harmonic transition-state theory on RPBE//rev-vdW-DF2 gives C₂H₄* dissociation to CH₂CH* + H* on C/Ir(111) with 3.9 C atoms/nm² (surface cell area 1.03 nm²) (remark: the search may have missed a lower arrangement of the layer) a log10 of the forward rate constant in s⁻¹ (200 °C) of 8.1, a log10 of the forward rate constant in s⁻¹ (300 °C) of 8.9 and a log10 of the forward rate constant in s⁻¹ (400 °C) of 9.5. harmonic transition-state theory on optB88-vdW//rev-vdW-DF2 predicts that the reaction Al(Me-amd)(CH3)2* → Al(Me-amd)(CH3)* + CH3* on Cu(111) (Me-amd: N,N'-dimethylacetamidinate) (remark: the same calculation in rev-vdW-DF2 missed its lab check on barriers) has a log10 of the forward rate constant in s⁻¹ (200 °C) of 9.3, a log10 of the forward rate constant in s⁻¹ (300 °C) of 10.0, a log10 of the forward rate constant in s⁻¹ (400 °C) of 10.5, a log10 of the backward rate constant in s⁻¹ (300 °C, per site at unit coverages) of 7.6 and a log10 of the reaction probability per collision from the gas (300 °C) of -1.6. harmonic transition-state theory on RPBE//rev-vdW-DF2 gives OBO* → BO* + O* on Mo(321) a log10 of the forward rate constant in s⁻¹ (200 °C) of 5.4, a log10 of the forward rate constant in s⁻¹ (300 °C) of 6.8, a log10 of the forward rate constant in s⁻¹ (400 °C) of 7.7 and a log10 of the backward rate constant in s⁻¹ (300 °C, per site at unit coverages) of 4.8. harmonic transition-state theory on rev-vdW-DF2 predicts that the reaction SiH3F* → SiH2F* + H* on Si/Ti-terminated Ti5Si3(0001) (remark: this method missed its lab check on barriers; the program warned about an electronic state; the saddle has no imaginary mode on a rigid slab; the barrier may be too low, as DFT didn't follow the whole path; it probably has a faster way to split; the saddle is mainly another motion than the bond's breaking) has a log10 of the forward rate constant in s⁻¹ (200 °C) of 7.7, a log10 of the forward rate constant in s⁻¹ (300 °C) of 8.6, a log10 of the forward rate constant in s⁻¹ (400 °C) of 9.3 and a log10 of the backward rate constant in s⁻¹ (300 °C, per site at unit coverages) of 0.1.